First-principles data

crystal  space group  system  functional  remark  ⁸⁹Y isotropic hyperfine coupling constant [MHz]  ⁸⁹Y dipolar hyperfine coupling constant T (A∥ = A_iso + 2T) [MHz]
cubic Y2O3  Ia-3  Ca on Y's site, charge 0, spin 1/2, on the Y site with 6 O at a mean 2.28 Å, about C1 symmetry, nucleus: Y with 6 O at 2.22 to 2.31 Å, 2.3 Å from the atom with the most spin  r²SCAN on HSE06 geometries  a lower, rearranged state exists; the isotropic part lacks core polarization  7.09  -0.34